First-principles data

| formula | space group | functional | result |
|---|---|---|---|
| tetragonal TaCuSi₂ | P4/nmm | r²SCAN | compression modulus 181 GPa |
| rhombohedral InGeTe₃ | R3̄ | HSE | theoretical minimum direct band gap 1.27 eV |
| orthorhombic MgSi₄B₂ | Cmcm | GGA-PBE | compression modulus 109 GPa |
| tetragonal Tl₂NiMnCl₆ | P4/mmm | r²SCAN+U+rVV10 | heat of formation -1.26 eV atom⁻¹ |
| monoclinic Na₂CaSc₂O₅ | Cm | HSE | theoretical energy gap 5.42 eV |
| double perovskite Ca₃OsO₆ | - | r²SCAN | heat of formation -2.51 eV atom⁻¹ |
| cubic VPd₃B | Pm3̄m | GGA-PBE | heat of formation 0.00 eV atom⁻¹ |
| cubic Rb₂CdPdF₆ | Fm3̄m | r²SCAN | density 5.02 g/cc; energy above the convex hull of competing phases 20 meV/atom; atomization energy per atom 3.60 eV atom⁻¹ |
| monoclinic LiYb₂Cl₅ | C2/c | r²SCAN | heat of formation -2.48 eV atom⁻¹ |
| NiTeO4 | P21/c | r²SCAN+U+rVV10 | theoretical minimum direct band gap 1.77 eV |
| monoclinic V₇O₁₅ | Cm | r²SCAN+U | magnetic moment 0.00 Bohr magnetons per atom |
| hexagonal La₂Sm₃CuBi₃ | P6₃/mcm | the free ion's multiplets | μ_eff (free f ion, 300 K) 1.6 μB |